Simulation summary

We ran r2SCAN+rVV10 on Ir(Mo) in 3R-MoS2 (remark: this charge state isn't settled) and found that its QTAIM charge of the Ir atom with the defect in the -1 charge state is 0.32 e.